Compound  Space group  Case  Theory  Remark  Result
Cu3InSe4  I-42m  (100) surface, 8.4 Å film  HISS  -  theoretical Eg 0.0 eV
GaO(010) surface  No. 71  6.0-Å-thick slab  r²SCAN+D3(BJ)  -  surface energy 0.8 J/m^2
lizardite (Mg3H4Si2O9)  No. 157  2D slab, 2L  HSE06+D3  -  theoretical minimum direct energy gap 0.860 eV
CaGe2P2  No. 12  -  LAK  -  electronic density of states near the Fermi level (within about 0.4 eV) 0.089 states/eV per atom
VMo2  No. 63  neutral molybdenum-on-vanadium antisite defect, periodic cell with 36 atoms  HISS  -  electronic density of states near the Fermi level (within about 0.4 eV) 0.443 states/eV per atom
RhSb  -  (001) surface slab, around 10 angstroms thick, outermost antimony swapped out for germanium  GGA-PBEsol  -  workfunction 4.4 eV
In6GaBi2(001) surface  No. 12  7.9-Å-thick slab  DFT-LDA  -  workfunction 4.0 eV
Ba3MgGe2(100) surface  No. 72  11.5-Å-thick slab  r²SCAN  -  workfunction 2.7 eV
NbWMo2  No. 225  -  HSE  -  electronic density of states near the Fermi level (within about 0.4 eV) 0.387 states/eV per atom
Mg5YPt  No. 63  nickel substitutional on platinum, 1 out of 6  SOGGA11  doubtful: it includes the strain energy of another functional's geometry  substitution energy E_sub 2.0 eV
Ru3RhCo5  No. 42  -  GGA-PBEsol  -  volume per atom 12 Å³ per atom
Cs2Se  -  (010) surface slab, around 10 angstroms thick, outermost cesium swapped out for potassium  DFT-LDA  -  electron affinity 1.8 eV